DFT results

crystal, method, result
2.1% tensile-strained H/Si2Ge2/H slab with a hole sheet density of 25×10¹² cm⁻², "VASP (PBE, rigid bands)", band gap change due to the Stark effect -111 meV
Br|Ge4Si2|Br at −3% strain with 12×10¹² electrons per cm², "Our DFT code (LDA, charged gate)", band gap change due to the Stark effect 182 meV; capacitance-equivalent oxide thickness 1.62 nm
NC|Si2|CH3 at +1.9% strain with 25×10¹² electrons per cm², "Our DFT code (LDA, rigid bands)", band gap change due to the Stark effect 11 meV; Vg -1.32 V; capacitance-equivalent oxide thickness 1.67 nm
H|Si5|H at +2.5% strain with 8×10¹² holes per cm², "Our DFT code (LDA, charged gate)", band gap change due to the Stark effect -46 meV
H|Si1Ge2Si1|NC at −2% strain with 19×10¹² electrons per cm², "Our DFT code (LDA, charged gate)", band gap change due to the Stark effect -49 meV; Vg 2.36 V; capacitance-equivalent oxide thickness 1.62 nm
1% compressively strained H–Ge4Si1–H film with a sheet electron concentration of 1.5 × 10¹³ cm⁻², "VASP (PBE, rigid bands)", band gap change due to the Stark effect 26 meV; Vg 2.25 V; capacitance-equivalent oxide thickness 1.75 nm
Br|Ge4|Br at −2% strain with 20×10¹² electrons per cm², "VASP (PBE, rigid bands)", band gap change due to the Stark effect -20 meV
H|Si2Ge1|Cl at −1.5% strain with 20×10¹² electrons per cm², "Our DFT code (LDA, charged gate)", band gap change due to the Stark effect -96 meV; capacitance-equivalent oxide thickness 1.64 nm
H|Ge3|H at +2.8% strain with 16×10¹² holes per cm², DFT (r2SCAN), band gap change due to the Stark effect -17 meV; Vg -1.48 V
CN|Ge1Si1|H with 6×10¹² holes per cm², "Our DFT code (LDA, rigid bands)", band gap change due to the Stark effect 31 meV
H–Ge2–H with 1.6×10¹³ excess electrons per cm² under a strain of +1.5%, "Our DFT code (LDA, rigid bands)", band gap change due to the Stark effect -8 meV; Vg 1.64 V; capacitance-equivalent oxide thickness 1.99 nm
CH3|Ge2|Cl at +1.2% strain with 6×10¹² holes per cm², "Quantum ESPRESSO (PBE, charged gate)", band gap change due to the Stark effect -19 meV
2% tensile-strained CN/Si3Ge1Si1/CN with a 2D electron concentration of 20×10¹² cm⁻², "VASP (PBE, rigid bands)", band gap change due to the Stark effect -135 meV; capacitance-equivalent oxide thickness 1.88 nm
CH3|Ge1Si1|H at −1% strain with 8.5×10¹² holes per cm², "Our DFT code (LDA, charged gate)", band gap change due to the Stark effect 53 meV
Br|Si1Ge3Si1|Br at +2% strain with 15×10¹² electrons per cm², DFT (r2SCAN), band gap change due to the Stark effect -46 meV; Vg 1.08 V; capacitance-equivalent oxide thickness 1.68 nm
H|Si3|NC at +1.5% strain with 12×10¹² holes per cm², "VASP (PBE, rigid bands)", band gap change due to the Stark effect -41 meV; Vg -1.20 V; capacitance-equivalent oxide thickness 1.76 nm